At the vdW-DF-C09 level, a NaLaTe₂(10-10) slab (R-3m) (5.3 Å thick layer) (remark: doubtful: it includes the strain energy of another functional's geometry) shows a surface energy per unit area of 0.68 J/m2.
At the WC level, a WVO₄(010) slab (Cmmm) (13.7 Å thick layer) shows an average DOS within approximately ±0.2 eV of the Fermi level of 0.487 states/eV per atom, a spin polarization near the Fermi level of 47.11 % and a maximum site-projected spin moment of 1.724 Bohr magnetons.
At the GGA-PBE level, the (110) surface of Ca3BN3 (P4/mmm) (5.1 Å film) shows a surface energy per unit area of 0.58 J/m2.
According to PBE+D3(BJ), an AuCuSn₂(010) slab (Imm2) (5.2 Å thick layer) has an average DOS within approximately ±0.2 eV of the Fermi level of 0.619 states/eV per atom.
According to GGA-PBEsol, a (010)-oriented film of ZrNi (around 15 Å in thickness) has a work function of 3.65 eV.
According to PBE0, GaInO3 (R32) has a computed widest DOS gap near the Fermi level EF of 4.046 eV and a computed energy of the lowest unoccupied state relative to the highest occupied state of 4.046 eV. Measurements on GaInO3 (β-Ga2O3 type, C2/m) find a band gap of 3.3 eV (approximate).
At the GGA-PBE level, a neutral Nb-on-Ru antisite in Ti2TaNbRu4 (P4/mmm) (32-atom cell, from the pure elements) shows a ΔEf of -0.09 eV.
According to PBE+D4, the (100) surface of CsAg3S2 (C2/m) (21.9 Å film) has a computed minimum direct energy gap of 0.470 eV.
At the MACE-MPA-0 (machine-learned potential) level, Pd₃Pt₂NiSi₂Ge (Pm) shows an isotropic shear modulus μ (Hill approximation) of 45.83 GPa, a VRH Young's modulus of 126.4 GPa, a highest zone-center phonon frequency of the computed cell of 348.9 cm⁻¹, a mixing enthalpy with respect to Pm Pd₃Pt₂NiGe₃ and Pm Pd₃Pt₂NiSi₃ of -11.78 meV/atom, a ν_VRH of 0.379 and a longitudinal sound speed in the polycrystalline material of 4.511 km s⁻¹.
According to GGA-PBE, a Cs₃CoF₆(110) slab (Fm-3m) (6.8 Å thick layer) (remark: not the ground state; doubtful: the cells may differ in a second way, such as a distortion that only some of them made, so their differences needn't come from the stated change) has a surface energy per unit area of 0.13 J/m2.
According to revPBE, MnNiTi₂O₆ (R3) has a maximum site-projected spin moment of 4.316 Bohr magnetons.
According to PBE+D3(BJ), NbMoS3Se (P3m1) has a lattice parameter a of 3.250 Å and a lattice parameter c of 12.16 Å.